Formula & Symmetry & System & Method & Remark & Result & lab value \\
\hline
orthorhombic CuGaTeS & No. 24 & - & DFT-r2SCAN & - & strongest infrared line 302 cm-1; strongest infrared line's intensity 190 km/mol; total infrared intensity 850 km/mol; highest polar longitudinal frequency 321 cm-1 & - \\
Zr2TlC & P63/mmc & holes & HSE06 with spin–orbit coupling & - & Seebeck coefficient at 900 K (doping 1e+18 per cm³) 13 μV/K; Seebeck coefficient at 900 K (doping 1e+19 per cm³) 13 μV/K; Seebeck coefficient at 900 K (doping 1e+20 per cm³) 13 μV/K; Seebeck coefficient at 900 K (doping 1e+21 per cm³) 11 μV/K & - \\
monoclinic HoP₅ & No. 11 & valence-band holes & r2SCAN with spin–orbit coupling & The undoped crystal's own electrons and holes change the coefficient by 10 μV/K or more up to 10¹⁹ per cm³ at 600 K and up to 10²⁰ at 900 K, and the second set's often at heavier doping and lower temperature too. Those values, of which some even have their sign reversed, hang on the gap, and on giving electrons and holes the same relaxation time. r2SCAN usually makes a gap too narrow. In the DFT code and without spin-orbit coupling, HSE06 gives these bands a gap of 0.67 eV & highest power factor over relaxation time (with a coefficient of at least 100 microvolt per K, 300 K) 3.6 ×10¹⁰ W/(m K² s) & - \\
ZnInVF6 & C2 & - & r2SCAN+U & - & isochoric specific heat at 298 K 0.565 J/(g K) & - \\
half-Heusler MgPtSb & - & - & DFT-r2SCAN & - & plasma energy 6.3 eV; root mean square Fermi speed 0.88 ×10⁶ m/s; states of both spins at Fermi level 0.40 per eV per atom; electron phonon coupling lambda 0.40; transport electron phonon coupling 0.39; phonon energy below which half of the transport coupling lies 12 meV & - \\
monoclinic ordered CdSnSb₁.₅P₀.₅ & No. 5 & valence-band holes & HSE06 with spin–orbit coupling & - & highest power factor over relaxation time (with a coefficient of at least 100 microvolt per K, 300 K) 4.4 ×10¹⁰ W/(m K² s); highest power factor over relaxation time (with a coefficient of at least 100 microvolt per K, 600 K) 15 ×10¹⁰ W/(m K² s); highest power factor over relaxation time (with a coefficient of at least 100 microvolt per K, 900 K) 30 ×10¹⁰ W/(m K² s) & - \\
triclinic ThV₂O₇·2H₂O & No. 2 & - & DFT-r2SCAN & - & hole Frohlich coupling 5.52; mean longitudinal polar phonon 60 meV & - \\
triclinic MgAl₂Te₃Se & No. 1 & at 300 kelvin & r2SCAN+rVV10 & - & lattice thermal conductivity 5.8 W/(m K); isotopically pure lattice thermal conductivity 6.0 W/(m K); lattice thermal conductivity in 100 nm grains 3.1 W/(m K); lattice thermal diffusivity 4.6 mm²/s; isochoric heat capacity 1.26 MJ/(m³ K); heat capacity weighted anharmonic linewidth percent of frequency 0.70 & - \\
scheelite-type BaWO₄ & No. 88 & - & DFT-r2SCAN & - & electronic permittivity 3.27; ionic permittivity 5.42; refractive index 1.81; birefringence 0.000; reflectance below the gap 0.083; electronic polarisability 10.4 Å³ per formula unit & refractive index 1.84 (tetragonal, at 1064 nm) \\
Ag2Ga2Te3S & C2 & holes & HSE06 with spin–orbit coupling & - & Seebeck coefficient at 300 K (doping 1e+18 per cm³) 387 μV/K; Seebeck coefficient at 300 K (doping 1e+19 per cm³) 208 μV/K; Seebeck coefficient at 300 K (doping 1e+20 per cm³) 100 μV/K; Seebeck coefficient at 300 K (doping 1e+21 per cm³) 46 μV/K & - \\
cubic TiTa₃C₄ & No. 221 & - & DFT-r2SCAN & - & highest phonon frequency 720 cm-1; mean phonon frequency 389 cm-1; Debye temperature of the mean phonon frequency 746 K; widest phonon gap 241 cm-1; zero point energy 72.3 meV/atom; isochoric specific heat at 298 K 0.227 J/(g K) & - \\
wurtz-stannite Ag₂ZnSiS₄ & - & - & DFT-r2SCAN & - & electron Frohlich coupling 0.522; electron polaron binding 19 meV; electron polaron mass 0.25 m_e; hole Frohlich coupling 1.19; hole polaron binding 44 meV; hole polaron mass 1.4 m_e & - \\
Ge4TeSe3 & Pmn21 & - & HSE06 with spin–orbit coupling & - & undoped conductivity over relaxation time (600 K) 0.0043 ×10¹⁸ per Ω m s; undoped conductivity over relaxation time (900 K) 0.11 ×10¹⁸ per Ω m s & - \\
cubic TaMnRuSn & No. 216 & - & DFT-r2SCAN & - & elastic constant (C11) 397 GPa; elastic constant (C12) 156 GPa; elastic constant (C44) 129 GPa & - \\
Cs7Au5O2 & Immm & - & DFT-r2SCAN & - & static dielectric constant 10 & - \\
La2MoO6 & I-42m & holes & r2SCAN with spin–orbit coupling & - & Seebeck coefficient at 300 K (doping 1e+18 per cm³) 762 μV/K; Seebeck coefficient at 300 K (doping 1e+19 per cm³) 564 μV/K; Seebeck coefficient at 300 K (doping 1e+20 per cm³) 366 μV/K; Seebeck coefficient at 300 K (doping 1e+21 per cm³) 171 μV/K & - \\